Simulation summary

Task: estimate the transition-state theory on optB88-vdW//r2SCAN+rVV10 (no better than guessing on published processes) result for the initial uptake of HfCl4 after the inhibitor butylphosphonic acid (100 Pa; a full layer wherever it stays) on bare Cu(111) versus AlN(0001), with NH2 on three in four of the top Al atoms and NH3 on the rest (precursor at 10 Pa) (remark: r2SCAN+rVV10 missed its lab check on sticking probabilities; first steps on ideal surfaces, not a film's selectivity; the limits are for a further step that takes 1 s or no time; this approach missed its lab check on selectivity; uptake on Cu(111) is rough).
Answer: lower limit of log_10[R_uptake(Cu(111))/R_uptake(AlN)] at 150 °C -17.3, lower limit of log_10[R_uptake(Cu(111))/R_uptake(AlN)] at 250 °C -16.9, lower limit of log_10[R_uptake(Cu(111))/R_uptake(AlN)] at 350 °C -16.2, upper estimate of log10 of the uptake rate on Cu(111) relative to AlN at 150 °C -11.5, upper estimate of log10 of the uptake rate on Cu(111) relative to AlN at 250 °C -9.7 and upper estimate of log10 of the uptake rate on Cu(111) relative to AlN at 350 °C -8.0